Calculated properties

NaTl-type LiZn (Fd-3m, cubic), r2SCAN structure | HSE06 hybrid DFT | average Fermi velocity 12.4 ×10⁵ m/s
amorphous SiO<sub>2</sub> with 4.1 OH/nm², band of the rock of CH3 bonded to O (4 modes per cell) at the reacting site after the step O-H* + SiPh(OMe)3 → O-SiPh(OMe)2* + MeOH, 1.5 nm² cell | DFT (PBEsol) (remark: such values missed their lab check in r2SCAN+rVV10; one small patch, and a learned potential made the glass; the product may have lower forms) | intensity-weighted centroid of the harmonic frequencies 1157 cm-1
Ru (P6<sub>3</sub>/mmc, hexagonal), freestanding 1.17 nm thick membrane with (10-10) surface orientation, made, 10 atomic layers, both faces Ru-terminated and cut 0.78 Å above the next layer, with 8.7 O atoms/nm² adsorbed in an ordered layer on the top face, 300 K, current along [0001] | RPBE on rescaled r2SCAN geometries (remark: not checked against measurements; functionals differ widely on its moments) | Sharvin conductance per unit width with E<sub>F</sub> shifted by -0.2 eV 12.4 G₀/nm | Sharvin conductance per unit width with E<sub>F</sub> shifted by -0.1 eV 13.7 G₀/nm | Sharvin conductance per unit width with E<sub>F</sub> shifted by +0.1 eV 12.2 G₀/nm | Sharvin conductance per unit width with E<sub>F</sub> shifted by +0.2 eV 12.7 G₀/nm
Cu<sub>2</sub>O(100) with bridging OH at an areal density of 5.6/nm², standing in for copper's native oxide, reaction [C2H5O]* + MoCl5 → Cl* + [C2H5O]MoCl4 at a full inhibitor layer of ethanol (bound by EtOH + OH* → C2H5O* + H2O; 5.6 per nm²), less one molecule per cell,, 1.43 nm² cell | HSE06-D3(BJ)//r2SCAN+rVV10 (remark: not checked against measurements; in the adsorbed product the ligand only bridges to the surface; its electronic state is in doubt; other bonds change too) | ΔE, separated reactants → adsorbed products -1.44 eV